Computed values

rhombohedral ordered Cd0.5Zn0.5Te [R3m, rhombohedral], (11-20)-oriented surface, 9.0 Å thin film / DFT (PBE) / computed minimum direct energy gap: 1.514 eV